Computed values

| compound | symmetry | case | functional | remark | density of states within about 0.4 eV of the Fermi energy [states/eV per atom] |
|---|---|---|---|---|---|
| tantalum gallium nitride Ta3Ga2N | P4_132, #213 | P_N center, 12.5% P substitution | r2SCAN | doubtful: the average over energy may be far from the value at the Fermi level itself, and can even change the other way | 0.393 |